First-principles data

## amorphous InGaO_x (In/Ga = 1/5), Ga atom (neighbours O at 1.82, 1.83, 1.90, 2.15 and 2.26 Å; nearest metal Ga at 2.90 Å), melt-quench model no. 7, without defects
LAK ΔSCF on r²SCAN geometries results
remark: not checked against measurements; a learned potential made the glass
ΔBE(Ga 2p) relative to the Ga mean in the defect-free film: 0.28 eV

## amorphous HfO2 on amorphous InGaZn4O7, Ga atom (bonded to 4 O at 1.85 to 1.87 Å; 3.8 Å from the defect's centre; 1.8 Å into the amorphous InGaZn4O7 from the interface) at an O vacancy with added 2 H (charge +4; 2.0 Å into the amorphous InGaZn4O7 from the interface) in a stack
HSE06 ΔSCF results
remark: atoms' shifts narrowly missed their lab check; one small model of the interface; includes a wider rearrangement of the stack; the passivant doesn't stay bonded at the defect
Ga 2p binding energy shift relative to the average inside the defect-free amorphous InGaZn₄O₇: 0.64 eV

## amorphous oxide with a metal composition of In:Ga:Zn = 1:2:1, Ga atom (neighbours O at 1.93, 1.94, 1.95 and 2.14 Å; H at 1.59 Å; nearest metal Zn at 2.88 Å; 1.59 Å from the defect) at an O vacancy holding one H (charge -1; as H on metal; the missing O was bonded to 1 In, 1 Ga and 1 Zn; nearest metals In at 1.6 Å, Zn at 1.9 Å, Ga at 2.1 Å, Ga at 3.1 Å and Ga at 3.3 Å)
HSE06 ΔSCF on r²SCAN geometries results
remark: not checked against measurements; a learned potential made the glass; it may ionize in a larger cell; metals trap two of the electrons, and in HSE06 such forms are almost never as stable as charge +1; includes a lasting rearrangement of the glass; without the cell's charged background, about 0.2 eV higher per unit of positive charge
ΔBE(Ga 2p) relative to the Ga mean in the defect-free film: 0.01 eV

## rutile titanium dioxide (P4₂/mnm), Ga(Ti)-Mg(Ti) pair, charge -3, atom: Ga with 6 O at 1.93 to 2.00 Å, part of the defect
PBEsol ΔSCF on r²SCAN geometries results
remark: such values missed their lab check, which had only other elements
Ga 2p core-level binding energy shift relative to substitutional Ga on the Ti site in charge state -1: -0.07 eV

## amorphous oxide with a metal composition of In:Ga:Zn = 10:1:1, Ga atom (neighbours O at 1.85, 1.86, 2.06 and 2.11 Å; H at 1.62 Å; nearest metal In at 3.07 Å; 1.62 Å from the defect) at an O vacancy holding two H (charge 0; as two H on metals; the missing O was bonded to 3 In and 1 Ga; nearest metals Ga at 1.8 Å, In at 2.3 Å, In at 2.4 Å, In at 2.5 Å and In at 3.6 Å)
HSE06 ΔSCF on r²SCAN geometries results
remark: not checked against measurements; a learned potential made the glass; includes a lasting rearrangement of the glass
ΔBE(Ga 2p) relative to the Ga mean in the defect-free film: -0.03 eV

## amorphous oxide with a metal composition of In:Ga:Zn = 1:4:1, Ga atom (neighbours O at 1.82, 1.82, 1.89 and 1.93 Å; nearest metal Ga at 2.99 Å; 2.37 Å from the defect) at interstitial H (charge +1; as a hydroxyl; nearest metals Ga at 2.3 Å, Ga at 2.4 Å, Ga at 2.7 Å, Ga at 3.0 Å and Ga at 3.0 Å)
r²SCAN ΔSCF results
remark: not checked against measurements; a learned potential made the glass; without the cell's charged background, about 0.2 eV higher per unit of positive charge
ΔBE(Ga 2p) relative to the Ga mean in the defect-free film: 0.39 eV

## GaN(0001) with an overlayer of Al₂O₃, Ga atom (bonded to 1 O at 1.91 Å and 3 N at 1.95 to 1.97 Å; 5.2 Å from the defect's centre; 0.8 Å into the GaN from the interface at the Ga face (0001) of GaN) at a Ga vacancy (charge +3; 6.1 Å into the GaN from the interface at the Ga face (0001) of GaN) in a stack
r²SCAN ΔSCF on HSE06 geometries results
remark: atoms' shifts narrowly missed their lab check; one small model of the interface; the glass has partly ordered; atoms move off their sites
Ga 2p chemical shift relative to the same atom in the absence of the defect: 0.91 eV

## amorphous GaZnO_x (Ga/Zn = 1/5), Ga atom (with a share of the trapped electrons; neighbours O at 1.85, 1.93 and 1.96 Å; nearest metal Ga at 2.58 Å; 1.58 Å from the defect) at an O vacancy holding one H (charge -1; as H on metal; the missing O was bonded to 2 Ga and 1 Zn; nearest metals Ga at 1.4 Å, Ga at 1.6 Å, Zn at 1.7 Å, Zn at 3.2 Å and Zn at 3.3 Å)
HSE06 ΔSCF on r²SCAN geometries results
remark: not checked against measurements; a learned potential made the glass; it may ionize in a larger cell; metals trap two of the electrons, and in HSE06 such forms are almost never as stable as charge +1; without the cell's charged background, about 0.2 eV higher per unit of positive charge
ΔBE(Ga 2p) relative to the Ga mean in the defect-free film: -0.69 eV

## amorphous oxide with a metal composition of In:Ga:Zn = 2:1:2, nearest metal to an H on metal at interstitial H (charge -1)
HSE06 ΔSCF on r²SCAN geometries results
remark: not checked against measurements; a learned potential made the glass; without the cell's charged background, about 0.2 eV higher per unit of positive charge; some sites include a lasting rearrangement of the glass; most sites probably have a lower form
Ga 2p core-level shift (CLS) averaged over 5 Ga sites and referenced to the mean Ga binding energy in the defect-free film: -0.09 eV
Ga 2p binding energy minus its mean value in the defect-free film (minimum over 5 Ga sites): -0.40 eV
Ga 2p core-level binding energy shift relative to the Ga average in the defect-free film (maximum over 5 sites where the atom is Ga): 0.08 eV
Zn 2p core-level shift (CLS) averaged over 16 Zn sites and referenced to the mean Zn binding energy in the defect-free film: -0.10 eV
Zn 2p binding energy minus its mean value in the defect-free film (minimum over 16 Zn sites): -0.78 eV
Zn 2p core-level binding energy shift relative to the Zn average in the defect-free film (maximum over 16 sites where the atom is Zn): 0.34 eV

## GaN(11̄00) with an overlayer of SiO₂, Ga atom (bonded to 1 O at 1.81 Å and 3 N at 1.85 to 2.00 Å; 1.8 Å from the defect's centre; 0.8 Å into the GaN from the interface) at an N dangling bond (backed by three Ga) (charge -1; 0.8 Å into the GaN from the interface) in a stack
r²SCAN ΔSCF on HSE06 geometries results
remark: atoms' shifts narrowly missed their lab check; one small model of the interface
Ga 2p BE shift (reference: mean line position inside defect-free GaN): -1.06 eV

## monoclinic gallium oxide, In(Ga)-Oᵢ pair, charge -2, on the O site with 3 Ga at 1.84 to 1.94 Å and the Ga site with 6 O at 1.94 to 2.07 Å, atom: Ga with 5 O at 1.88 to 1.94 Å, 1.9 Å from the defect
PBEsol ΔSCF on r²SCAN geometries results
remark: such values missed their lab check, which had only other elements
Ga 2p BE shift referenced to the same crystallographic site in the pristine host: -1.11 eV
Ga 2p binding energy minus its site-averaged value in the defect-free lattice: -1.05 eV

## amorphous GaZnO_x (Ga/Zn = 5/1), Ga atom (neighbours O at 1.87, 1.91, 1.93, 1.97 and 1.98 Å; nearest metal Ga at 2.82 Å), melt-quench model no. 7, without defects
r²SCAN ΔSCF results
remark: not checked against measurements; a learned potential made the glass
ΔBE(Ga 2p) relative to the Ga mean in the defect-free film: 0.10 eV

## amorphous InGaO_x (In/Ga = 3/1), Ga atom (neighbours O at 1.82, 1.83, 1.88 and 1.94 Å; nearest metal In at 3.03 Å), melt-quench model no. 8, without defects
LAK ΔSCF on r²SCAN geometries results
remark: not checked against measurements; a learned potential made the glass
ΔBE(Ga 2p) relative to the Ga mean in the defect-free film: 0.17 eV

## amorphous In-Ga oxide (In:Ga = 2:1), Ga atom (neighbours O at 1.84, 1.88, 1.88 and 1.91 Å; nearest metal In at 3.17 Å), defect-free, quenched sample 6
HSE06 ΔSCF on r²SCAN geometries results
remark: not checked against measurements; a learned potential made the glass
ΔBE(Ga 2p) relative to the Ga mean in the defect-free film: 0.02 eV

## amorphous Al₂O₃ on an amorphous In₃GaZn₂O₈ substrate, Ga atom (bonded to 4 O at 1.85 to 1.93 Å; 2.4 Å from the defect's centre; 1.2 Å into the amorphous In3GaZn2O8 from the interface) at an O vacancy (charge 0; 0.6 Å into the amorphous In3GaZn2O8 from the interface) in a stack
PBEsol ΔSCF on HSE06 geometries results
remark: atoms' shifts narrowly missed their lab check; one small model of the interface
Ga 2p chemical shift relative to the same atom in the absence of the defect: 0.05 eV
initial-state component of the Ga 2p CLS vs. the same atom in the defect-free cell: 0.29 eV
final-state contribution to the Ga 2p core-level shift relative to the same atom without the defect: -0.24 eV

## wurtzite gallium nitride (P6₃mc), Sc(Ga), charge 0, atom: Ga with 4 N at 1.94 to 1.97 Å, 5.1 Å from the defect
r²SCAN ΔSCF results
remark: such values missed their lab check, which had only other elements
change in gallium 2p binding energy from its perfect-crystal value: 0.06 eV
Ga 2p BE shift due to initial-state effects, relative to the perfect lattice: 0.06 eV
final-state contribution to the Ga 2p core-level shift relative to the perfect crystal: 0.00 eV

## amorphous oxide with a metal composition of In:Ga:Zn = 1:3:2, Ga atom (neighbours O at 1.81, 1.89, 1.89, 1.92 and 2.35 Å; nearest metal Zn at 2.76 Å), melt-quench model no. 6, without defects
LAK ΔSCF on r²SCAN geometries results
remark: not checked against measurements; a learned potential made the glass
ΔBE(Ga 2p) relative to the Ga mean in the defect-free film: -0.31 eV

## amorphous HfO₂ on an amorphous InGa₃Zn₂O₈ substrate, Ga atom (bonded to 3 O at 1.83 to 1.84 Å and 1 N at 1.87 Å; bonded to the added N; 6.8 Å into the amorphous InGa3Zn2O8 from the interface) at N on O's site with added H (charge 0; 4.9 Å into the amorphous InGa3Zn2O8 from the interface) in a stack
PBEsol ΔSCF on HSE06 geometries results
remark: atoms' shifts narrowly missed their lab check; one small model of the interface; includes a wider rearrangement of the stack
Ga 2p binding energy shift relative to the average inside the defect-free amorphous InGa₃Zn₂O₈: -0.59 eV
initial-state component of the Ga 2p binding-energy shift, referenced to the average peak position inside the pristine a-InGa₃Zn₂O₈: -0.38 eV
ΔBE(Ga 2p), final-state component, w.r.t. avg. BE inside defect-free a-InGa₃Zn₂O₈: -0.21 eV

## zinc-blende gallium arsenide, C(As)-S(As) pair, charge 0, atom: Ga with 1 C at 2.02 Å, 2 As at 2.49 Å and 1 S at 2.69 Å, 2.0 Å from the defect
PBEsol ΔSCF on r²SCAN geometries results
remark: such values missed their lab check, which had only other elements; one k-point can split like atoms by about 0.3 eV
change in gallium 2p binding energy from its perfect-crystal value: 0.26 eV

## amorphous GaZnO_x (Ga/Zn = 1/1), Ga atom (neighbours O at 1.86, 1.88 and 1.89 Å; H at 1.56 Å; nearest metal Ga at 3.03 Å; 1.56 Å from the defect) at an O vacancy holding one H (charge -1; as H on metal; the missing O was bonded to 2 Ga and 1 Zn; nearest metals Ga at 1.7 Å, Ga at 2.0 Å, Zn at 2.2 Å, Ga at 3.6 Å and Ga at 3.6 Å)
HSE06 ΔSCF on r²SCAN geometries results
remark: not checked against measurements; a learned potential made the glass; metals trap two of the electrons; without the cell's charged background, about 0.2 eV higher per unit of positive charge
ΔBE(Ga 2p) relative to the Ga mean in the defect-free film: -0.25 eV

## amorphous InGaO_x (In/Ga = 1/2), Ga atom (neighbours O at 1.85, 1.89 and 1.94 Å; H at 1.56 Å; nearest metal In at 3.02 Å; 1.56 Å from the defect) at an O vacancy holding one H (charge +1; as H on metal; the missing O was bonded to 3 Ga; nearest metals Ga at 1.6 Å, Ga at 2.8 Å, Ga at 2.9 Å, In at 3.1 Å and Ga at 3.5 Å)
r²SCAN ΔSCF results
remark: not checked against measurements; a learned potential made the glass; without the cell's charged background, about 0.2 eV higher per unit of positive charge
ΔBE(Ga 2p) relative to the Ga mean in the defect-free film: -0.09 eV

## amorphous oxide with a metal composition of In:Ga:Zn = 2:3:1, Ga atom (neighbours O at 1.85, 1.86, 1.93 and 1.94 Å; H at 1.87 Å; nearest metal Zn at 2.86 Å; 1.87 Å from the defect) at interstitial H (charge -1; as H on metal; nearest metals Ga at 1.9 Å, In at 1.9 Å, Ga at 3.0 Å, Ga at 3.2 Å and Ga at 3.3 Å)
LAK ΔSCF on r²SCAN geometries results
remark: not checked against measurements; a learned potential made the glass; usually not the lowest form at this charge; without the cell's charged background, about 0.2 eV higher per unit of positive charge
ΔBE(Ga 2p) relative to the Ga mean in the defect-free film: -0.08 eV

## low-density a-InGaZnO₄ (ρ = 5.24 g/cm³), nearest metal to an H on metal at an O vacancy holding two H (charge 0)
r²SCAN ΔSCF results
remark: not checked against measurements; a learned potential made the glass; some sites include a lasting rearrangement of the glass
Ga 2p core-level shift (CLS) averaged over 9 Ga sites and referenced to the mean Ga binding energy in the defect-free film: 0.14 eV
Ga 2p binding energy minus its mean value in the defect-free film (minimum over 9 Ga sites): -0.09 eV
Ga 2p core-level binding energy shift relative to the Ga average in the defect-free film (maximum over 9 sites where the atom is Ga): 0.28 eV
1-standard-deviation spread of the Ga 2p XPS chemical shift over the 9 sites at which that atom is gallium: 0.15 eV

## amorphous oxide with a metal composition of In:Ga:Zn = 3:1:1, Ga atom (with a share of the trapped electrons; neighbours O at 1.89, 1.91 and 1.93 Å; nearest metal Zn at 2.43 Å; 4.11 Å from the defect) at interstitial H (charge -1; as a hydroxyl; nearest metals In at 2.6 Å, Zn at 2.8 Å, In at 2.8 Å, In at 2.9 Å and In at 3.0 Å)
LAK ΔSCF on r²SCAN geometries results
remark: not checked against measurements; a learned potential made the glass; it may ionize in a larger cell; metals trap two of the electrons, and in HSE06 such forms are almost never as stable as charge +1; includes a lasting rearrangement of the glass; without the cell's charged background, about 0.2 eV higher per unit of positive charge
ΔBE(Ga 2p) relative to the Ga mean in the defect-free film: -0.74 eV